Si-Si bond cleavage in Si(SiH3)2F-SiH3 (a cluster model of silicon) by HF2⁻ in aqueous solution, associative pathway, 3 additional explicit waters, etchant concentration 1 mol/L / LC-ωPBE-D3(BJ)/SMD//B3LYP-D4 (remark: this method missed its lab check) / free energy of the pre-reaction complex with respect to the isolated reactants at 25 °C: 20.4 kJ mol⁻¹ / free energy ΔG of the reaction intermediate referenced to infinitely separated reactants (adduct, 25 °C): 20.3 kJ mol⁻¹ / Gibbs energy of the second transition state relative to the separated reactants (Si-F forms, Si-Si breaks and 2 H transfers, 25 °C): 96.1 kJ/mol / free energy of the product complex with respect to the isolated reactants at 25 °C: -85.4 kJ mol⁻¹
the reaction TiF4* + H* → TiF3* + HF* on Al-terminated Al3Ti(110) / harmonic transition-state theory on rev-vdW-DF2 (remark: this method missed its lab check on barriers; the saddle is only one stage's, and another may be higher; DFT didn't follow the whole path) / lg(k_f/s⁻¹) at 200 °C, site-normalised, unit coverages: -10.6 / lg(k_f/s⁻¹) at 300 °C, site-normalised, unit coverages: -6.1 / lg(k_f/s⁻¹) at 400 °C, site-normalised, unit coverages: -2.9 / log10 of the reverse reaction rate per site in s⁻¹ at unit coverages and 300 °C: 11.2
gas-phase dissociative ionization e⁻ + SiH3(OiPr) → SiH3 + OiPr⁺ (rearranged) + 2 e⁻ / r2SCAN-D4//ωB97X-D3(BJ) (remark: not checked against measurements) / thermodynamic energy threshold E_thr at 0 K: 10.09 eV
hydrogenated amorphous silicon carbonitride (a-SiCN:H, 21 at.% H, Si46N32C26H28 cell), reaction Si-C + HF → Si-F + H-C of one molecule with one Si-C bond, averaged over 3 representative bonds / r2SCAN+rVV10 (remark: barely checked against measurements; the glass is a bond-switching model; this glass's gap and easiest reactions may be those of defects; probably about 0.2 eV too low, to judge by coupled cluster on molecules; many such bonds gave no path) / reaction barrier measured from the free molecule and the empty glass: 0.98 eV / barrier height from the molecule's lowest-energy configuration adjacent to the bond: 1.16 eV
unmodified molybdenum (110), ordered monolayer of the thiol C6H5F9S (R-SH → RS* + ½ H2, R = 1H,1H,2H,2H-perfluorohexyl), 3.58 molecules per square nanometre, with 1 in the computational cell / BEEF-vdW on rev-vdW-DF2 geometries (remark: not checked against measurements) / monolayer formation energy per molecule from the uncoated substrate and the vapor (negative values favorable): -2.62 eV / work function of the bare surface: 4.79 eV
a-WO3 with 4.1 OH/nm² (W native oxide model), reaction Hf(NO3)4 → Hf(NO3)3* + NO3*, cell footprint 1.46 nm² / optB88-vdW//r2SCAN+rVV10 (remark: not checked against measurements; one patch of a glass that a learned potential made) / reaction energy from the separated reactants to the adsorbed products, with the surface annealed: -1.36 eV
polar orthorhombic (Pca21) HfO2 with Al on 6.25% of the cation sites, Si on 3.12% of the cation sites and compensating vacancies on 1.56% of the O sites, stress-free, one quasi-random Hf29Al2SiO63 cell / DFT-r2SCAN (remark: not checked against measurements) / mean high-frequency relative permittivity: 4.56
zinc blende BAs, substitutional carbon on the boron site, charge 0, 1 unpaired e⁻, defect conc. 1E20/cm³ / r2SCAN + T-matrix and Boltzmann transport (remark: this method missed its lab check; leaves out scattering by the defect's spin or reorientation; rough, as its electronic state depends on the k-points; sensitive to a small gap between the defect's levels) / κ_L (300 K, defect mass perturbation only): 1450 W/(m·K) / lattice thermal conductivity at 300 K with defect scattering from force-constant changes only: 227 W/(m·K)
the reaction Mo((CH3)3CN)2(N(CH3)2)2* → Mo((CH3)3CN)(N(CH3)2)2* + (CH3)3CN* on Si-terminated tetragonal MoSi2(112) / RPBE//rev-vdW-DF2 (remark: only an estimate, as no saddle converged) / E_a from the adsorbed reactant: 1.93 eV / E_a,app (from the gas-phase reactant): 1.87 eV
aqueous cleavage of the Hf-O bond of Hf(OH)3-OAl(OH)2(H2O) (a cluster model of doped or mixed HfO2) by HF, plus 3 explicit H2O, etchant conc. 1 M, route beginning with attachment of the incoming group to the metal / PBE0-D3(BJ)/SMD//B3LYP-D4 (remark: this method missed its lab check; the change with temperature is unreliable; the metal has fewer neighbors than in many solids, so may react far more easily than its film; the metal may hold too few waters; ωB97M-V's barriers on metals are below measured ones; forms with a further bridge, which can be much lower, were left out) / log10 of the Eyring rate constant per bond (s⁻¹) at 80 °C and 1 M etchant: 4.8
layered hexagonal Al0.67Sc0.33N (layers constrained to be planar) co-doped with 8.33% Ca on the cation sublattice and 8.33% O on the anion sublattice, relaxed lattice parameters and positions (zero stress), one Al28Sc16Ca4N44O4 SQS, no configurational averaging / DFT (LDA) (remark: not checked against measurements) / a: 3.449 angstrom / unit-cell dimension along the c axis: 4.310 angstrom
SiO2/4H-SiC structure with polar interfaces, O atom (bonded to 2 Si at 1.67 to 1.68 Å with an angle of 120°; 5.9 Å from the defect's centre; 1.0 Å into the amorphous SiO2 from the interface at the Si face (0001) of 4H-SiC) at interstitial H (charge -1; 4.7 Å into the amorphous SiO2 from the interface at the C face (000-1) of 4H-SiC) in a stack / HSE06 ΔSCF (remark: atoms' shifts narrowly missed their lab check; one small model of the interface) / O 1s core-electron binding energy shift (ΔCEBE), zeroed at the interior average of the amorphous SiO2 film without the defect: -0.96 eV